DFT results

According to DFT (r2SCAN), MgNiF5 (C2/c) has a volumetric mass density of 3.73 g/cm^3 and an atomisation energy per atom of 4.23 eV/atom.
At the GW (G0W0@HSE06) level, K12BiInSn4O18 (Cm) (start: HSE06) shows a calculated electronic band gap of 4.26 eV.
At the r2SCAN+U level, Ni2InGaO5 (P21/m) shows a V/N of 11.0 Å³/atom.
At the r2SCAN+rVV10 level, MoPNSe3 (Pm) shows a V/N of 21.3 Å³/atom.
At the DFT (r2SCAN) level, MoAgAsS (P63mc) shows a magnetization M of 0.00 Bohr magnetons per atom.
At the r2SCAN+rVV10 level, Cu4Pd5Te8 (R3m) (spin-paired calculation) shows a volumetric mass density of 8.29 g/cm^3, an atomisation energy per atom of 3.63 eV/atom and a DOS(E_F) of 0.611 per eV per atom.
At the DFT (r2SCAN) level, KCaRu4P4 (P4/mmm) shows a magnetization M of 0.00 Bohr magnetons per atom.
At the r2SCAN+rVV10 level, chalcopyrite ZnSiSb2 (spin-paired calculation) shows a volumetric mass density of 5.15 g/cm^3 and an atomisation energy per atom of 3.01 eV/atom.
According to r2SCAN+U, YMnInO5 (P21/c) has a V/N of 11.8 Å³/atom.
According to r2SCAN+DMFT at 600 K with a fixed double counting, Ti4Ta7Mn (P4/mmm) has a share of the density of states projected onto magnetic ions at the poorer gap edge in dynamical mean-field theory (0 if there is no gap or a wide band sets it) of 0.00 %.
At the hybrid DFT (HSE06) level, LiInSe2 (Pna21) shows a calculated min. direct gap of 2.63 eV, a volumetric mass density of 4.39 g/cm^3 and an energy relative to the most stable decomposition products of -82 meV atom⁻¹. In experiments on it, the band gap is 2.86 eV (orthorhombic, direct) and the density is 4.47 g/cm³ (orthorhombic).
At the DFT (PBEsol) level, the (100) facet of Cu2AuSn (Pmmn) shows a surface energy σ of 0.93 J m-2.
According to r2SCAN+U, CsCr2OsO6 (Cmcm) has a volumetric mass density of 5.29 g/cm^3 and an energy relative to the most stable decomposition products of 13 meV atom⁻¹.
At the DFT (r2SCAN) level, Zr2Fe17 (P63/mmc) shows a volumetric mass density of 7.50 g/cm^3, an energy relative to the most stable decomposition products of 56 meV atom⁻¹, an atomisation energy per atom of 4.79 eV/atom and a DOS(E_F) of 0.46 per eV per atom.
At the DFT (r2SCAN) level, LaGa3O3 (P-3m1) shows a volumetric mass density of 5.17 g/cm^3, an energy relative to the most stable decomposition products of 404 meV atom⁻¹, an atomisation energy per atom of 4.71 eV/atom and a DOS(E_F) of 0.21 per eV per atom.
According to DFT (r2SCAN), TaReB (P-62m) has an incompressibility of 329 GPa.